First-principles data

monoclinic zirconium oxide, titanium-for-zirconium substitution (Ti_Zr), charge +1, spin 1/2, about C1 symmetry, nucleus: O with 1 Ti at 2.07 Å and 2 Zr at 2.26 to 2.30 Å, with the most spin by HSE06 (remark: a lower, rearranged state exists) -> ¹⁷O Fermi contact term -48.0 MHz, ¹⁷O dipolar hyperfine coupling T (A∥ = a_iso + 2T) -124 MHz, ¹⁷O NQCC -14.1 MHz, asymmetry parameter η 0.26, ∫(ρ↑ − ρ↓) dV over the atom's Voronoi cell 0.846 electrons, integrated s spin density inside the atomic PAW sphere 0.012 electrons
clean ruthenium (0001) surface, reaction Ru(chd)(CO)3 → C9H7O3Ru* + H* (by C-H scission; Ru(chd)(CO)3 = tricarbonyl(1,3-cyclohexadiene)ruthenium) at a full inhibitor layer of butanal (bound by butanal → C4H7O* + ½ H2; 3.8 per nm²), less one molecule per cell,, 1.57 nm² supercell by rev-vdW-DF2//r2SCAN+rVV10 (remark: not checked against measurements; the inhibitors move aside, over an unknown barrier) -> energy change of reaction from isolated reactants to adsorbed products -1.20 eV
Ni(CH3CH(CH3)NCHCHNC(CH3)CH3)(iPr-dad) adsorbed on Al/Ni-terminated NiAl(110), iPr-dad: 1,4-diisopropyl-1,4-diazabutadiene by optB88-vdW//rev-vdW-DF2 (remark: the same calculation in rev-vdW-DF2 missed its lab check) -> formation energy (reference phases: Ni(s), CH4(g), NH3(g), H2(g)) 13.39 eV
antipolar orthorhombic (Pbca) HfO2 with Sn on 25% of the cation sites, stress-free, one quasi-random Hf24Sn8O64 cell by r2SCAN+rVV10 -> volume per cation 32.81 Å³
Ti-substituted Pca2₁ HfO2, 6.25% of cation sites, (111) film, in-plane biaxial strain 0%, a single quasi-random Hf30Ti2O64 configuration by r2SCAN+rVV10 (remark: not checked against measurements) -> calculated band gap E_g (counting any defect levels) 3.38 eV
reduced-density amorphous InGaZnO4 (ρ = 5.24 g cm⁻³), O atom (bonded to 2 In and 1 Zn; 3.92 Å from the defect) at an O vacancy holding one H (charge +1; as H on metal; the missing O was bonded to 2 In, 1 Ga and 1 Zn; nearest metals Ga at 1.8 Å, Zn at 2.0 Å, In at 2.5 Å, In at 3.1 Å and In at 3.7 Å) by HSE06 on r2SCAN geometries (remark: such values missed their lab check; a learned potential made the glass) -> ¹⁷O quadrupolar coupling constant C_Q 5.36 MHz
wurtzite ZnO (P63mc), Si on Zn's site next to a vacancy of Zn, charge +1, spin 1/2, about C1 symmetry, nucleus: O with 4 Zn at 1.96 to 1.99 Å, 3.01 Å from the atom with the most spin by HSE06 -> p-projected spin magnetization within the atom's PAW sphere 0.029 electrons
carbon (Fd-3m), interstitial zinc (Zn_i), neutral defects at 1e20 cm⁻³ by r2SCAN + T-matrix and Boltzmann transport (remark: this method missed its lab check) -> lattice thermal conductivity (T = 300 K, boundary mean free path Λ_b = 20 nm) 56.1 W m⁻¹ K⁻¹, lattice thermal conductivity (T = 300 K, boundary mean free path Λ_b = 100 nm) 130 W m⁻¹ K⁻¹, lattice thermal conductivity (T = 300 K, boundary mean free path Λ_b = 1000 nm) 217 W m⁻¹ K⁻¹